DFT results

| compound | symmetry | case | functional | remark | result |
|---|---|---|---|---|---|
| CdZn2Se3 | P3m1 | - | Stillinger-Weber (force field) | - | mean atomic volume 24.3 Å3/atom |
| In3AlAs2Sb2 | Fmm2 | - | r2SCAN+D3(BJ) | doubtful: the gap is so narrow that the bands may be inverted | conduction-band effective mass 0.03 mₑ |
| Hg2Mg | - | (001) slab, slab thickness of about 14 Å, indexed in the ordered cell, Hg atoms nearest the surface replaced with Pb | DFT-PBEsol | - | electron work function 3.69 eV |
| Pt2Ti2GeSi | R3m | - | DFT-PBE | - | hole eff. mass (directional harmonic avg.) 0.704 mₑ |